First-principles data

Sc2GaAl [Cmcm]; r²SCAN; density: 4.00 g/cm³; energy above competing phases: 31 meV/atom; cohesive energy: 4.19 eV/atom; states at Fermi level: 0.67 per eV per atom
Li2AgYBr6 [C2]; r2SCAN+rVV10; net magnetic moment: 0.0 μB per atom
Bi2GaAlO6 [Pm]; HSE06; theoretical least direct gap: 3.78 eV
Mg2TeS [I-42d]; HSEsol; theoretical least direct gap: 3.32 eV; density: 3.18 g/cm³; energy above competing phases: 58 meV/atom
Ca2MoO4 [C2/m]; r²SCAN; density: 3.90 g/cm³; energy above competing phases: 98 meV/atom; cohesive energy: 5.74 eV/atom
Pu5Ru3 [I4/mcm]; PBE; formation energy: -0.1 eV per atom
Na4MnO2Te2 [P42/mmc]; r²SCAN; formation energy: -1.1 eV per atom
CoH3TeO6 [P6_3], compare: mixture; PBEsol; volume in PBEsol: 9.30 Å³ per atom; formation energy in PBEsol: -1.038 eV per atom